PBE run on trigonal HgSiNP (space group P3m1) finished: C44 = 31.66 GPa, Hill-averaged Poisson ratio = 0.290, aggregate compressional wave velocity VP = 4.745 km s⁻¹, shear sound speed (polycrystalline) = 2.582 km s⁻¹, Debye temperature (elastic) = 328.7 K
r²SCAN+rVV10 run on monoclinic ordered Ge0.75Si0.25 (space group Cm) (remark: doubtful: it includes the strain energy of another functional's geometry) finished: heat of formation = 0.04 eV/atom